crystal	symmetry	case	functional	remark	isotropic ¹¹⁵In hyperfine coupling a [MHz]	axial ¹¹⁵In hyperfine coupling b (A∥ = a + 2b) [MHz]
c-In₂O₃	-	Au-on-In substitution, charge +1, spin 1/2, on the In site with 6 O at a mean 2.18 Å, about Ci symmetry, nucleus: In with 6 O at 2.13 to 2.23 Å, 3.87 Å from the atom with the most spin, mean of 2 alike	DD-PBE0 on HSE06 geometries	this charge is never the stable one; rough, as it's sensitive to the k-mesh; the isotropic part lacks core polarization	-27.2	2.61
zinc blende InP	-	Si–vacancy defect pair (Si_In–V_In), charge -1, spin 1/2, about C1 symmetry, nucleus: In with 4 P at 2.55 to 2.57 Å, 2.56 Å from the atom with the most spin	DD-PBE0 on HSE06 geometries	the isotropic part lacks core polarization	-82.5	-1.75
wurtzite GaN	P6₃mc, no. 186	B–In defect pair (B_Ga–In_Ga), charge +1, spin 1/2, about C1 symmetry, nucleus: In with 4 N at 2.09 to 2.16 Å, part of the defect, 3.83 Å from the atom with the most spin	DD-PBE0 on HSE06 geometries	the isotropic part lacks core polarization	-3.13	0.31
InGaZnO4	P2/m	interstitial N, Ga and Zn ordered in rows, charge 0, spin 1/2, about Cs symmetry, nucleus: In with 5 O at 2.16 to 2.19 Å and 1 N at 2.18 Å, 2.18 Å from the atom with the most spin	r²SCAN on HSE06 geometries	the isotropic part lacks core polarization	-149	-4.08